DFT results

Calculations on ZnSiAsP in Cc with r2SCAN yield a mean Bader charge on zinc atoms of 0.63 e, a mean Bader charge on silicon atoms of 1.76 e, a mean Bader charge on arsenic atoms of -1.01 e and a mean Bader charge on phosphorus atoms of -1.37 e.
Calculations on C14H12CoN2O10 in P-1 with r2SCAN+rVV10 yield a mean Bader charge on nitrogen atoms of -1.31 e, a mean Bader charge on hydrogen atoms of 0.39 e, a mean Bader charge on cobalt atoms of 1.43 e, a mean Bader charge on carbon atoms of 0.65 e and a mean Bader charge on oxygen atoms of -1.25 e.
With r2SCAN, we obtain for TaCuGa in I4/mmm a mean Bader charge on tantalum atoms of 0.97 e, a mean Bader charge on copper atoms of -0.27 e and a mean Bader charge on gallium atoms of -0.70 e.
Calculations on La3IrIn2 in Cmmm with r2SCAN yield a mean Bader charge on lanthanum atoms of 1.29 e, a mean Bader charge on iridium atoms of -1.93 e and a mean Bader charge on indium atoms of -0.96 e.
Calculations on Sc6RhIn3 in P2_1/m with r2SCAN yield a mean Bader charge on scandium atoms of 1.28 e, a mean Bader charge on rhodium atoms of -2.67 e and a mean Bader charge on indium atoms of -1.67 e.
Calculations on BaAuAl in P213 with r2SCAN yield a mean Bader charge on barium atoms of 1.24 e, a mean Bader charge on gold atoms of -2.44 e and a mean Bader charge on aluminum atoms of 1.20 e.
With r2SCAN, we obtain for Ba3Ga4O9 in P-1 a mean Bader charge on barium atoms of 1.61 e, a mean Bader charge on gallium atoms of 1.89 e and a mean Bader charge on oxygen atoms of -1.38 e.
Calculations on Tl2CrUCl8 in P-1 with r2SCAN+U+rVV10 yield a mean Bader charge on thallium atoms of 0.78 e, a mean Bader charge on chromium atoms of 1.38 e, a mean Bader charge on uranium atoms of 2.40 e and a mean Bader charge on chlorine atoms of -0.67 e.
With r2SCAN+rVV10, we obtain for Ca3Au2Bi3 in Cmcm a mean Bader charge on calcium atoms of 1.40 e, a mean Bader charge on gold atoms of -1.03 e and a mean Bader charge on bismuth atoms of -0.72 e.
With r2SCAN, we obtain for AgZn4Ga3 in C2/m a mean Bader charge on silver atoms of -0.31 e, a mean Bader charge on zinc atoms of 0.07 e and a mean Bader charge on gallium atoms of 0.01 e.
Calculations on BaLa2O4 in C2/c with r2SCAN yield a mean Bader charge on barium atoms of 1.54 e, a mean Bader charge on lanthanum atoms of 2.06 e and a mean Bader charge on oxygen atoms of -1.42 e.
Calculations on YbCu3Fe4O12 in Im-3 with r2SCAN+U yield a mean Bader charge on ytterbium atoms of 2.15 e, a mean Bader charge on copper atoms of 1.27 e, a mean Bader charge on iron atoms of 1.93 e and a mean Bader charge on oxygen atoms of -1.14 e.
With r2SCAN+rVV10, we obtain for vanadium(IV) selenide in C2/m a mean Bader charge on vanadium atoms of 1.40 e and a mean Bader charge on selenium atoms of -0.70 e.
With r2SCAN, we obtain for Ca2Ag4GaAl3 in P-4m2 a mean Bader charge on calcium atoms of 1.42 e, a mean Bader charge on silver atoms of -1.43 e, a mean Bader charge on gallium atoms of -0.10 e and a mean Bader charge on aluminum atoms of 0.99 e.
With r2SCAN+rVV10, we obtain for C12H15NO4S in P-1 a mean Bader charge on carbon atoms of 0.17 e, a mean Bader charge on hydrogen atoms of 0.09 e, a mean Bader charge on oxygen atoms of -1.29 e, a mean Bader charge on nitrogen atoms of -1.46 e and a mean Bader charge on sulfur atoms of 3.17 e.
With r2SCAN+U, we obtain for K2SrNiF6 in Pmmn a mean Bader charge on potassium atoms of 0.90 e, a mean Bader charge on strontium atoms of 1.69 e, a mean Bader charge on nickel atoms of 1.49 e and a mean Bader charge on fluorine atoms of -0.83 e.